Calculated properties

Task: estimate the r2SCAN+U+rVV10 result for pakhomovskyite (Co3(PO4)2·8H2O).
Answer: avg. Bader vol. (Co) 9.2 Å3, avg. Bader vol. (H) 1.6 Å3, avg. Bader vol. (P) 2.8 Å3 and avg. Bader vol. (O) 14.5 Å3

Q: What does r2SCAN+rVV10 give for RbYMgTe3 (space group Cmcm)?
A: The E_hull is 9 meV per atom, the cohesive energy of the solid is 3.86 eV per atom, the ρ is 4.56 g/cc and the formation enthalpy with spin-orbit coupling is -1.432 eV per atom.

Q: What does r²SCAN give for YCu3(OH)6Cl3 (space group P-3m1)?
A: The CBM effective mass is 22.00 mₑ.

Task: estimate the r²SCAN result for PtAlIrO6 (space group P-31c).
Answer: Pt local moment 0.09 μ_B, Ir local moment 0.66 μ_B and O local moment 0.15 μ_B

Q: What does r²SCAN give for VFe6Rh (space group P4/mmm)?
A: The EFG tensor eigenvalue V_zz for V is 0.77 ×10²¹ V/m², the asymmetry parameter of the electric field gradient at V is 0.00, the abs(C_Q) for V is 0.965 MHz, the highest ν_NQR(V) is 0.207 MHz, the EFG tensor eigenvalue V_zz for Rh is -0.71 ×10²¹ V/m² and the asymmetry parameter of the electric field gradient at Rh is 0.00.

Task: estimate the r²SCAN result for LiPrTiO4 (space group P4/nmm).
Answer: splitting of the top two valence bands 0.00 eV

Task: estimate the r²SCAN result for YNb2Ir2 (space group I4/mmm).
Answer: real part of the dielectric constant at a wavelength of 633 nm 7.7 and imaginary permittivity ε″ at 633 nm 18

Task: estimate the r2SCAN+rVV10 result for Ca2IBr3 (space group P-3m1).
Answer: in-plane (ab) hole effective mass 3.0 mₑ and m_h* along c 0.64 mₑ